DFT results

amorphous HfO$_{2}$ film surface with an areal OH density of 6.7/nm², reaction [C7H5O2]* + HfCl4 → Cl* + [C7H5O2]HfCl3* at a full inhibitor layer of benzoic acid (bound by PhCOOH + OH* → C7H5O2* + H2O; 5.0 per nm²), less one molecule per cell,, simulation cell cross-section 1.19 nm² by HSE06-D3(BJ)//r2SCAN+rVV10 (remark: not checked against measurements; in the adsorbed product the ligand only bridges to the surface; one patch of a glass that a learned potential made; other bonds change too) -> reaction energy (from the separated reactants to the adsorbed products) -0.42 eV
bare Ru(0001), reaction C3H8ClSi* + H2O → SiMe3Cl + OH* at a full inhibitor layer of chlorotrimethylsilane (bound by SiMe3Cl → SiC3H8Cl* + ½ H2; 2.5 per nm²), 1.57 nm² cell by RPBE//r2SCAN+rVV10 (remark: r2SCAN+rVV10 missed its lab check on layers' densities and losses; some of the layer's molecules broke further as it was packed) -> reaction energy (from the separated reactants to the separated products, with the surface annealed) -1.45 eV